Calculated properties

Calculations on a neutral missing Si atom (site 1 of 2) in SnGe11Si2 (Cm) (42-atom supercell, elemental reference states) with DFT-PBEsol (remark: doubtful) yield a ΔE_f of 2.15 eV.
With PET-OMat-S (machine-learned potential), we obtain for a neutral As vacancy (site 3 of 4) in InGa3As4 (Pm) (32-atom cell, from the pure elements) a ΔE_f of 2.36 eV.
Calculations on a neutral missing Cu atom (next to 3 Ag and 9 Cu) in Cu7Ag2 (C2/m) (Ag-rich environment, 27 atoms per supercell) with MACE-MPA-0 (machine-learned potential) yield a ΔE_f of 0.97 eV.
With MACE-MPA-0 (machine-learned potential), we obtain for a neutral missing Y atom (next to 12 Ni and 4 Y) in Ni8HfY3 (R3m) (36-atom supercell, elemental reference states) a ΔE_f of -0.21 eV.
Calculations on a neutral missing Ga atom (next to 4 N) in Al3Ga3N4As2 (P3m1) (36-atom supercell, elemental reference states) with r²SCAN+SOC yield a ΔE_f of 0.92 eV.
Calculations on a neutral Te-on-S antisite (site 3 of 3) in Pd4Te5S3 (P3m1) (36-atom cell, from the pure elements) with PET-OMat-S (machine-learned potential) (remark: doubtful: it includes the strain energy of another functional's geometry) yield a ΔE_f of -0.44 eV.
With DFT-PBEsol, we obtain for a neutral Ag-on-In antisite in Pd2Au3AgIn3 (P-62m) (27-atom cell, from the pure elements) a ΔE_f of 0.22 eV.
Calculations on a neutral C interstitial in HfZr4C5 (I4/mmm) (50-atom cell, from the pure elements) with PET-MAD-S 1.6 (machine-learned potential) yield a ΔE_f of 2.85 eV.
Calculations on a neutral missing Zr atom (site 1 of 3) in Zr5Hf2C7 (R-3m) (42-atom supercell, elemental reference states) with DFT-r2SCAN yield a ΔE_f of 9.82 eV.
With r²SCAN+rVV10, we obtain for a neutral N interstitial in Hf3ScTe8 (C2/m) (24-atom supercell, elemental reference states) (remark: doubtful: it includes the strain energy of another functional's geometry) a ΔE_f of 0.33 eV.
Calculations on a neutral Mg antisite on the Sc site in HfSc2Mg (P4/mmm) (48-atom supercell, elemental reference states) with DFT-HSE06 (remark: doubtful: it includes the strain energy of another functional's geometry) yield a ΔE_f of 0.00 eV.
With r²SCAN+SOC, we obtain for a neutral missing Zr atom in Ga5RhZr3 (P31m) (27-atom supercell, elemental reference states) (remark: doubtful: it includes the strain energy of another functional's geometry) a ΔE_f of 2.51 eV.